formula; symmetry; case; method; remark; result
cubic NiAl; Pm-3m; H-O pair, with H interstitial and O substituting off-center for Ni,, CsCl type structure, 108-site supercell, 2.09 Å apart, sharing no host neighbours, H beside 1 Ni, O beside 4 Al and 1 Ni; PBEsol on rescaled r2SCAN geometries; "not checked against measurements; the lone H has another site of nearly the same energy; may include binding to the vacancy beside O"; binding energy (positive if they attract) 0.197 eV
TaF5* → TaF4* + F* on Ta-precovered, Al-terminated Al3Ta(110) (17.9 Ta/nm²); -; 1.4 nm² cell; RPBE//rev-vdW-DF2; "an adsorbed state may be short-lived; it may split as it lands"; activation barrier from the adsorbed reactant 0.11 eV
glassy LaAlO3; -; reaction La-O + CH3OH → La-OCH3 + H-O of one molecule with one La-O bond, at one 2.33 Å bond picked as typical, with the attacked La bonded to 7 O, and the leaving O to 1 Al and 2 La at angles of 98° and 131° to the bond; PBE0-D3(BJ) on r2SCAN+rVV10 geometries; "barely checked against measurements; a learned potential made the glass; other bonds change too; probably about 0.2 eV too low, to judge by coupled cluster on molecules; the search is unsure in glasses with a metal; the attacked bond doesn't fully break; a higher saddle may lie on the way"; activation barrier (from the molecule's lowest state beside the bond) 0.98 eV
wurtzite-type GaN with strontium substituted on 4.17% and tin on 4.17% of the cation sites; -; stress-free, one quasi-random Ga44Sr2Sn2N48 cell, lowest unconstrained path found for polarization reversal in 48 formula units; r2SCAN+rVV10; not checked against measurements; switching barrier 104.0 meV per formula unit
tetragonal HfSiO4; I41/amd; La_Hf–V_O, charge -2, spin 1/2, about Cs symmetry, nucleus: La with 7 O at 2.32 to 2.62 Å, part of the defect, 3.41 Å from the atom with the most spin; hybrid DFT (HSE06); -; "net spin on the atom (in its Voronoi cell) 0.164 electrons; net s spin on the atom (in its PAW sphere) 0.001 electrons; net p spin on the atom (in its PAW sphere) 0.005 electrons; net d spin on the atom (in its PAW sphere) 0.069 electrons; net f spin on the atom (in its PAW sphere) 0.034 electrons"
reaction Ni(dmap)2(g) + 2 Al(C2H5)3(g) → Ni(s) + 2 Al(C2H5)2(dmap)(g) + 2 C2H4(g) + H2(g); -; dmap: 1-dimethylamino-2-propoxide; rev-vdW-DF2; this method missed its lab check, putting depositions too far uphill; "electronic reaction energy -2.33 eV; reaction free energy with each gas at 1 bar (200 °C) -3.65 eV; reaction free energy with each gas at 1 bar (300 °C) -3.88 eV; reaction free energy with each gas at 1 bar (400 °C) -4.11 eV"
non-crystalline Ga2O3; -; O atom (neighbours Ga at 1.86 Å (which has 4 O), Ga at 1.86 Å (4 O), Ga at 1.93 Å (4 O)), defect-free, quenched sample 6, 1 eV broadening, energy scale calibrated to ZnO's measured peak; r2SCAN with half a core hole; "such values missed their lab check; a learned potential made the glass"; "onset of the O K-edge absorption (where the cross-section reaches 0.25 Mb) 533.53 eV; centroid of the O K-edge absorption (over 528 to 548 eV) 539.39 eV; peak energy of the O K-edge absorption (1st of 2 peaks) 535.2 eV; peak energy of the O K-edge absorption (2nd of 2 peaks) 538.2 eV"
amorphous Si3N4 with surface NH2 (4.3 nm⁻²) and NH (4.3 nm⁻²); -; band of the N-H stretch of NH bonded to Hf and Si (one mode per cell) at the reacting site after the step N-H* + HfCl4 → N-HfCl3* + HCl, 1.2 nm² cell; r2SCAN+rVV10; "not checked against measurements; one small patch, and a learned potential made the glass; the product may have lower forms"; infrared intensity (per cell, field normal to the surface) 1.6 km/mol
monoclinic HfO2(001) between Ti3AlC(001) electrodes; -; "Hf atom (bonded to 5 O at 2.07 to 2.72 Å and 1 C at 2.20 Å; bonded to the added C; 2.7 Å into the monoclinic HfO2(001) from the electrode's outer plane) at C on O's site (1.5 Å outside the electrode's outer plane) in a stack"; PBEsol ΔSCF on r2SCAN geometries; "atoms' shifts narrowly missed their lab check; one small model of the interface; atoms move off their sites; the stack's own moments are left out; a final state screened by an electron from the metal, up to 1 eV under the poorly screened one; the oxide's binding energies are probably too high"; difference of the Hf 4f binding energy from that of gaseous HfF4 (the solid's counted from the Fermi level, and the gas's from the vacuum level) -9.04 eV
amorphous In-Zn oxide (In:Zn = 5:1); -; "In atom (bonded to 6 O; 3.89 Å from the defect) at interstitial H (charge -1; as H on metal; nearest metals In at 1.9 Å, In at 2.0 Å, Zn at 2.7 Å, In at 3.2 Å and In at 3.4 Å)"; HSE06 on r2SCAN geometries; "such values missed their lab check, which had only other elements; a learned potential made the glass; usually not the lowest form at this charge"; quadrupole coupling C_Q of ¹¹⁵In 213 MHz
SiH2I2* → SiH2I* + I* over Si-terminated NbSi2(10-12) in the presence of 3.9 N(CH3)2 per nm²; -; 1.53 nm² cell; harmonic transition-state theory on optB88-vdW//rev-vdW-DF2; "the same calculation in rev-vdW-DF2 missed its lab check on clean surfaces' barriers; the layer rearranges into a higher form than its reference, and a lower one may exist; any barrier to entering the layer is left out; only an estimate, as no saddle converged"; log10 of the reaction probability per collision from the gas (300 °C, if the layer doesn't block it) -7.8
rutile TiO2; P42/mnm; Tc on Ti's site, charge -1, spin 1, about D2h symmetry, nucleus: Ti with 6 O at 1.93 to 1.99 Å, 3.58 Å from the atom with the most spin, mean of 4 alike; PBEsol on HSE06 geometries; not checked against measurements; quadrupole coupling eQVzz/h of ⁴⁷Ti -17.7 MHz
cubic FeAl; Pm-3m; in tension along [111], other stresses relaxed; RPBE; -; "true tensile stress (at 1% tensile strain) 3.19 GPa; true tensile stress (at 2.5% tensile strain) 7.44 GPa; true tensile stress (at 5% tensile strain) 13.3 GPa; true tensile stress (at 7.5% tensile strain) 17.8 GPa; true tensile stress (at 10% tensile strain) 21.2 GPa; true tensile stress (at 12.5% tensile strain) 23.5 GPa"
CH3CH2OH* on CH2CHCH2-precovered Mo(110), 2.7 CH2CHCH2 nm⁻²; -; 1.12 nm² cell; RPBE//rev-vdW-DF2; the same calculation in rev-vdW-DF2 missed its lab check on clean surfaces; "adsorption energy (negative if bound) 0.22 eV; change in adsorption energy from the clean surface (positive if weaker) 0.36 eV"
*ZrHCl3 + *H → *ZrCl3 + *H2 on ZrAl3(110) (D0₂₃, Al-terminated); -; -; r2SCAN+rVV10//rev-vdW-DF2; "the same calculation in rev-vdW-DF2 missed its lab check; a stray imaginary mode, so a lower structure may lie near; no saddle was found on the path"; energy of the proposed path's top above the separately adsorbed reactants 1.22 eV
Q³ α-cristobalite SiO2(101) surface (4.9 SiOH nm⁻²); -; "band of the Si-O stretch of OH bonded to Si (mixed with the bend of OH bonded to Si; motion of the slab's own bonds; 8 modes per cell) at the reacting site before the step O-H* + SiPh(OMe)3 → O-SiPh(OMe)2* + MeOH, 1.6 nm² cell"; DFT-PBEsol; "not checked against measurements; rough, from few k-points"; infrared intensity (per cell, summed over both in-plane directions) 960 km/mol
Fe(C3H2O4)(OH)(H2O)2⁻ (aq); -; "trigonal bipyramidal, quintet, ligand bound by 2 carboxyl O; ligand, in any protonation state: malonate"; B3LYP-D4/C-PCM with no outer waters; -; "shortest bond length from Fe to the ligand's carboxyl O 2.060 Å; longest bond length from Fe to the ligand's carboxyl O 2.132 Å; bond length from Fe to hydroxide 1.928 Å; shortest bond length from Fe to water 2.163 Å; longest bond length from Fe to water 2.240 Å"
SiClN(C(CH3)(NCH(CH3)2))(CH(CH3)2) adsorbed on Ni/Si-terminated NiSi(010) (axes b < a < c); -; -; RPBE//rev-vdW-DF2; "the same calculation in rev-vdW-DF2 missed its lab check; may include a sideways shift of the top layer, which this method favours"; formation energy (against CH4(g), NH3(g), SiH4(g), HCl(g) and H2(g)) 7.43 eV
CaTiO3-based perovskite alloy with 1 Nd on the Ca sublattice and 1 Al on the Ti sublattice per 8 formula units; -; one quasi-random cell, stress-free, space group P1, pseudocubic axes a ≤ b ≤ c; DFT-PBEsol; "not checked against measurements; the perovskite cell's tilts and polarity may come from its cation order"; "mean bond angle at the anions that join octahedra 154.8 degrees; largest deviation of a cell angle from 90° 0.8 degrees"
calcium interstitial in amorphous HfO2; -; charge +2, mean over cells; DFT (r2SCAN); "not checked against measurements; a learned potential made the glass; a lower path may be missing"; barrier to migrate 10 Å from its lowest site 3.99 eV
orthorhombic MgZnO2; Pmc21; Bi_Zn, an ordered alloy, in the growth that favours it most, with chemical potentials relative to the elements of 0 eV for Bi and -1.15 eV for Zn; r2SCAN with HSE06 band edges; "the host itself is unstable; the chemical potentials are unsure; an unsure finite-size correction; not checked against measurements"; "formation energy with Fermi level at valence band top (charge +3) -2.18 eV; formation energy with Fermi level at valence band top (charge +2) -1.99 eV"
alpha-Al2O3; R-3c; N_O–Zn_Al, charge -1, spin 1/2, about C1 symmetry, nucleus: N with 3 Al at 1.86 to 1.94 Å and 1 Zn at 2.20 Å, part of the defect and with the most spin; hybrid DFT (HSE06); -; "isotropic ¹⁴N hyperfine coupling a 19.6 MHz; axial ¹⁴N hyperfine coupling b (A∥ = a + 2b) 37.4 MHz; quadrupole coupling eQVzz/h of ¹⁴N 6.25 MHz; field-gradient asymmetry η 0.13; net spin on the atom (in its Voronoi cell) 0.799 electrons; net s spin on the atom (in its PAW sphere) 0.017 electrons"
gaseous PtS; -; name: platinum monosulfide; G0W0@ωB97X-D3(BJ)//ωB97X-D3(BJ); not checked against measurements; "binding energy of occupied level 7 (counted from the highest, with levels of like energy grouped) 12.6 eV; binding energy of occupied level 8 (counted from the highest, with levels of like energy grouped) 12.7 eV; binding energy of occupied level 9 (counted from the highest, with levels of like energy grouped) 13.4 eV; binding energy of occupied level 10 (counted from the highest, with levels of like energy grouped) 21.0 eV; binding energy of occupied level 11 (counted from the highest, with levels of like energy grouped) 22.3 eV"
first intermediate in the aqueous cleavage of the Si-Si bond of SiH2-Si on an edge of a ten-atom cage cut from silicon and capped with H, as on a (100) face (a cluster model of silicon) by F⁻ with NH4⁺; -; "3 further explicit waters, etchant at 1 mol/L, its parts already together, associative path; at this point: adduct"; ωB97M-V/SMD//B3LYP-D4; -; "Si-Si Wiberg bond order (bond to the leaving group) 0.96; intrinsic atomic orbital charge on the central Si 0.50 e; intrinsic atomic orbital charge on the leaving Si 0.00 e; Si-F Wiberg bond order (new bond) 0.24"
Ge; -; Ni_Ge, neutral; r2SCAN + T-matrix; "not checked against measurements; rough, as its electronic state depends on the k-points"; lowest resonant phonon-scattering frequency (sharp or broad, from the scattering phase shifts) 0.94 THz
HfN; Fm-3m; Ga on N's site; DFT (r2SCAN); -; "Bader charge of Ga -1.80 e; magnetic moment of Ga 0 μB; relaxation volume 14.6 Å³; shortest Ga-Hf distance 2.41 Å"
SiO2/4H-SiC(11-20); -; "O atom (bonded to 2 Si at 1.63 Å with an angle of 131°; 2.2 Å from the defect's centre; 0.8 Å into the 4H-SiC from the interface) at a Si vacancy (charge -1; spin moment 1 μB; 2.2 Å into the 4H-SiC from the interface) in a stack"; HSE06 ΔSCF; "atoms' shifts narrowly missed their lab check; one small model of the interface; the mean of any spin-split line; includes a wider rearrangement of the stack; atoms move off their sites"; core-level O 1s binding-energy shift (relative to the same atom without the defect) -0.76 eV
wurtzite BeO with 16.7% Mg on the cation sublattice; -; stress-free, one quasi-random Be40Mg8O48 cell, uniform polarization reversal through the layered hexagonal structure; DFT (LDA); "the same calculation in r2SCAN+rVV10 missed its lab check; real films switch at far lower fields"; "intrinsic coercive field from the path's steepest slope (forward) 42.8 MV/cm; intrinsic coercive field from the path's steepest slope (backward) 42.5 MV/cm"
cluster of 6 Au atoms on the bare InP(110) surface; -; lowest form found, unreacted with the surface; HSE06+D3(BJ)//r2SCAN+rVV10; "the same calculation in r2SCAN+rVV10 missed its lab check; rests on an intact structure that is metastable against reacting with the surface; the flat form isn't level"; "binding energy per atom against isolated adatoms (positive if bound) 0.65 eV; binding energy per atom against free atoms (positive if bound) 3.01 eV; energy to split into adsorbed clusters of 4 and 2 atoms 0.25 eV"
HF-mediated hydrolytic cleavage of the Si–F bond of SiH3-F in water; -; 3 further explicit waters, etchant at 1 mol/L, associative path; ωB97M-V/SMD//B3LYP-D4; this method missed its lab check; Gibbs energy of the product complex relative to the separated reactants (25 °C) 42.8 kJ/mol
hydroxylated monoclinic HfO2(-111), with 2.3 terminal OH and 2.3 bridging OH per nm², after adding 3.1 HF per nm²; -; one impact of a neutral 25 eV Ar atom, incident along the normal, aimed at a point 0.1 Å from the highest Hf atom, on a line that passes 0.69 Å from F 0.3 Å above the top and 0.10 Å from Hf 1.6 Å below the top, slab at 0 K; r2SCAN molecular dynamics; "not checked against measurements; one trajectory, not a mean"; "exit angle of the H2O ejected from the front (from the normal) 58 degrees; exit angle of the reflected Ar (from the normal) 20 degrees; scattering angle of the reflected Ar (from its incident direction) 160 degrees; exit angle of the HF ejected from the front (from the normal) 13 degrees"
hexagonal 2H-MoSe2 (P63/mmc) with Se sites 2.08% occupied by Sb (6.7×10²⁰ dopants/cm³); -; bulk layered crystal, periodic array of neutral dopants, at the undoped r2SCAN+rVV10 lattice, no spin-orbit coupling; r2SCAN on r2SCAN+rVV10 geometries; "not checked against measurements; the mass is rough, as the band is strongly mixed"; band velocity relative to the undoped band's (corrected for the array's band folding, at the Fermi surface) 0.89